DFT results

harmonic transition-state theory on rev-vdW-DF2 gives the reaction SiH3OC(CH3)(CHC(CH3)(O))* → acac* + SiH3* on Ni(111) (acac: acetylacetonate) (remark: this method missed its lab check on barriers; a lower, chelated state may have been missed; the path may rise further; it probably has a faster way to split; only an estimate, as no saddle converged) a log10 of the forward rate constant in s⁻¹ (200 °C) of 10.1, a log10 of the forward rate constant in s⁻¹ (300 °C) of 10.4 and a log10 of the forward rate constant in s⁻¹ (400 °C) of 10.6.

r2SCAN gives an O vacancy near the interface of HfO2/SiO2 on Si0.75Ge0.25(001) strained to Si (1.2 Å into the amorphous SiO2 from interface 1, the upper (001) face of Si0.75Ge0.25 against SiO2, total charge 0, reaction: Si-Si + H2 → Si-H + H-Si) (remark: one path at one site in one model; not checked against measurements) an energy of the initial state relative to the neutral site alone and H2 in the gas of -0.26 eV, an energy of the transition state relative to the neutral site alone and H2 in the gas of 1.82 eV and an energy of the final state relative to the neutral site alone and H2 in the gas of -1.35 eV.